DFT results

formula, space group, method, optical refractive index
NaAuS2, C2/m, "r²SCAN, of the electrons alone", 2.634